{"formula": "Pt4B", "sg": "R-3m", "case": "(10-11)-oriented surface, terminated by 2 Pt, with B beneath", "xc": "r2SCAN meta-GGA", "Pt surface-atom displacement along the outward normal, referenced to the slab center [Å]": -0.25}
{"formula": "Cr3Al", "sg": "Pm-3n", "case": "(100)-oriented surface, terminated by half a plane of Cr, with Cr2Al beneath", "xc": "r2SCAN meta-GGA", "Cr surface-atom displacement along the outward normal, referenced to the slab center [Å]": -0.04}
{"formula": "La2OSeF2", "sg": "R-3m", "case": "(0001)-oriented surface, F-terminated, with F and La beneath", "xc": "r2SCAN meta-GGA", "F surface-atom displacement along the outward normal, referenced to the slab center [Å]": -0.07}
{"formula": "TiSe", "sg": "Pnma", "case": "(001)-oriented surface, Se-terminated, with Ti beneath", "xc": "r2SCAN meta-GGA", "Se surface-atom displacement along the outward normal, referenced to the slab center [Å]": 0.13}
{"formula": "Ag3AsSe3", "sg": "R3c", "case": "(11-20)-oriented surface, Se-terminated, with half a plane of As and Ag beneath", "xc": "r2SCAN meta-GGA", "Se surface-atom displacement along the outward normal, referenced to the slab center [Å]": -0.41}
{"formula": "Y6AuS5", "sg": "C2/m", "case": "(131)-oriented surface, Y6AuS5-terminated, with Y6AuS5 beneath", "xc": "r2SCAN meta-GGA", "Y surface-atom displacement along the outward normal, referenced to the slab center [Å]": -0.14, "S surface-atom displacement along the outward normal, referenced to the slab center [Å]": 0.09, "Au surface-atom displacement along the outward normal, referenced to the slab center [Å]": 0.08}
{"formula": "Na2AgAs", "sg": "Cmcm", "case": "(100)-oriented surface, Na-terminated, with AgAs beneath", "xc": "r2SCAN meta-GGA", "Na surface-atom displacement along the outward normal, referenced to the slab center [Å]": -0.21}
{"formula": "BaIrAl9", "sg": "P6_3/mmc", "case": "(11-20)-oriented surface, Al-terminated, with 2 Al beneath", "xc": "r2SCAN meta-GGA", "Al surface-atom displacement along the outward normal, referenced to the slab center [Å]": -0.51}